Computed values

crystal & system & theory & remark & thermodynamic threshold energy at 0 K [eV] \\
\hline
gas-phase ion-pair formation e⁻ + pyridazine → C4H3N2⁺ (SMILES [c]1ccnnc1) + H⁻ + e⁻ & - & ωB97M-V//ωB97X-D3(BJ) & not checked against measurements; spin-contaminated & 12.53 \\
dissociative ionization of gas-phase FeI(CO)$_{3}$ by electron impact to give Fe(CO)$_{3}$⁺ + I + 2e⁻ & - & PBE0-D3(BJ)//ωB97X-D3(BJ) & not checked against measurements; a ground state's spin is unsure & 9.55 \\
gas-phase ion-pair formation e⁻ + SiCl(OMe)2 → SiCl(OMe)⁻ + OCH3⁺ (rearranged) + e⁻ & - & PBE0-D3(BJ)//ωB97X-D3(BJ) & not checked against measurements & 9.63 \\
gas-phase dissociative ionization e⁻ + BeMe → Be + CH3⁺ + 2 e⁻ & - & r2SCAN-D4//ωB97X-D3(BJ) & not checked against measurements & 12.53 \\
dissociative ionization of gas-phase HfCl$_{3}$I by electron impact to give HfCl$_{2}$I⁺ + Cl + 2e⁻ & - & B2GP-PLYP-D3(BJ)//ωB97X-D3(BJ) & not checked against measurements & 12.80 \\
C$_{6}$H$_{6}$⁺ + Mo(CO) + 2e⁻ fragmentation channel of gas-phase Mo(C$_{6}$H$_{6}$)(CO) under electron impact & - & PBE0-D3(BJ)//ωB97X-D3(BJ) & not checked against measurements; the double hybrid and the other functionals disagree & 11.61 \\
gas-phase ion-pair formation e⁻ + MgCl(NEt2) → Mg(NEt2)⁺ (rearranged) + Cl⁻ + e⁻ & - & B2GP-PLYP-D3(BJ)//ωB97X-D3(BJ) & not checked against measurements & 7.93 \\
the gas-phase ion-pair formation e⁻ + HfI2 → HfI⁺ + I⁻ + e⁻ & - & CCSD(T)//ωB97X-D3(BJ) & not checked against measurements & 7.63 \\
gas-phase dissociative ionization e⁻ + HfCpF2 → HfF2 + Cp⁺ + 2 e⁻ & - & CCSD(T)//ωB97X-D3(BJ) & not checked against measurements; the spin-orbit correction may lower a closed shell slightly too much & 12.58 \\
H$_{2}$O⁺ + WOCl$_{4}$ + 2e⁻ fragmentation channel of gas-phase WOCl$_{4}$(OH$_{2}$) under electron impact & - & ωB97M-V//ωB97X-D3(BJ) & not checked against measurements & 13.12 \\
gas-phase ion-pair formation e⁻ + InBr3(PMe3) → InBr2(PMe3)⁺ + Br⁻ + e⁻ & - & ωB97M-V//ωB97X-D3(BJ) & not checked against measurements & 6.45 \\
gas-phase ion-pair formation e⁻ + MoCp2(NH2)2 → MoCp(NH2)2⁺ + Cp⁻ + e⁻ & - & ωB97M-V//ωB97X-D3(BJ) & not checked against measurements; a ground state's spin is unsure & 6.53 \\
gas-phase dissociative electron attachment e⁻ + In(OMe) → In + OCH3⁻ & - & B2GP-PLYP-D3(BJ)//ωB97X-D3(BJ) & not checked against measurements & 1.98 \\
the gas-phase dissociative ionization e⁻ + CoOF → CoF⁺ + O + 2 e⁻ & - & r2SCAN-D4//ωB97X-D3(BJ) & not checked against measurements & 13.81 \\
gas-phase dissociative ionization e⁻ + Mo(NtBu)2(NMe2)2 → Mo(NtBu)2(NMe2) + NMe2⁺ + 2 e⁻ & - & B2GP-PLYP-D3(BJ)//ωB97X-D3(BJ) & not checked against measurements; a ground state's spin is unsure; the ion is taken intact, though it has a lower isomer & 12.26 \\
gas-phase ion-pair formation e⁻ + BMe(NMe3) → B(NMe3)⁺ + CH3⁻ + e⁻ & - & CCSD(T)//ωB97X-D3(BJ) & not checked against measurements & 8.59 \\
the gas-phase dissociative electron attachment e⁻ + CF3CH2CHF2 → CHF2CHCF3 + H⁻ & parent molecule: 1,1,1,3,3-pentafluoropropane & r2SCAN-D4//ωB97X-D3(BJ) & not checked against measurements & 3.52 \\
gas-phase dissociative electron attachment e⁻ + HfCp(OMe)2 → Hf(OMe)2 + Cp⁻ & - & B2GP-PLYP-D3(BJ)//ωB97X-D3(BJ) & not checked against measurements & 2.39 \\
the gas-phase dissociative ionization e⁻ + Ru(EtCp)Me(CO) → Ru(EtCp)Me⁺ + CO + 2 e⁻ & - & r2SCAN-D4//ωB97X-D3(BJ) & not checked against measurements & 8.87 \\
gas-phase dissociative electron attachment e⁻ + AsH2(vinyl) → AsH(vinyl)⁻ + H & - & CCSD(T)//ωB97X-D3(BJ) & not checked against measurements & 1.69 \\
dissociative attachment (e + Si(OH) → OH⁻ + Si, gas phase) & - & ωB97M-V//ωB97X-D3(BJ) & not checked against measurements & 3.39 \\
dissociative ionization of gas-phase WH$_{2}$Cl by electron impact to give WHCl⁺ + H + 2e⁻ & - & CCSD(T)//ωB97X-D3(BJ) & not checked against measurements & 11.11 \\
gas-phase dissociative ionization e⁻ + SnCl3(OEt) → SnCl3⁺ + OEt + 2 e⁻ & - & B2GP-PLYP-D3(BJ)//ωB97X-D3(BJ) & not checked against measurements; a structure keeps a stray imaginary mode & 11.79 \\
gas-phase ion-pair formation e⁻ + SiH2(PMe3) → SiH(PMe3)⁺ + H⁻ + e⁻ & - & PBE0-D3(BJ)//ωB97X-D3(BJ) & not checked against measurements & 8.84 \\